{"formula": "Ni3GeSe4", "sg": "Pc", "xc": "DFT-r2SCAN", "heat of formation [eV per atom]": -0.21}
{"formula": "CuInNiSn2", "sg": "P3m1", "xc": "MACE-MPA-0 (machine-learned potential)", "remark": "without LO-TO splitting", "top zone-centre optical mode [1/cm]": 150}